DFT results

1. CaLa2Mg9 (R-3m): DFT (r2SCAN) small-sphere absorption in water over the 400–700 nm range 19 μm²/μm³, small-sphere absorption in water over the 700–1350 nm range 4.5 μm²/μm³